Calculated properties

Crystal; Symmetry; Functional; Result
ZrVF6; P-31m, no. 162; r2SCAN+U; crystallographic density D_x 3.43 g/cm^3
CsAuTeO5; C2/m, no. 12; DFT (r2SCAN); "crystallographic density D_x 3.95 g/cm^3; E_coh per atom 3.59 eV atom⁻¹"
LiAgF4; C2/m; DFT (r2SCAN); "crystallographic density D_x 4.32 g/cm^3; energy relative to competing phases 10 meV per atom; E_coh per atom 3.21 eV atom⁻¹"
MgGeO2(OH)2; P21/c, no. 14; DFT (r2SCAN); "crystallographic density D_x 4.38 g/cm^3; energy relative to competing phases 33 meV per atom; E_coh per atom 4.54 eV atom⁻¹"